First-principles data

According to LAK on r2SCAN geometries, a Zn atom (bonded to 4 O; 3.52 Å from the defect) at interstitial H (charge -1; as H on metal; nearest metals Ga at 1.6 Å, In at 2.2 Å, Zn at 3.5 Å, Zn at 3.8 Å and In at 4.0 Å) in reduced-density amorphous InGaZnO₄ (ρ = 4.75 g cm⁻³) (remark: such values missed their lab check; a learned potential made the glass; usually not the lowest form at this charge) has a zinc-67 quadrupolar coupling C_Q of 22.9 MHz.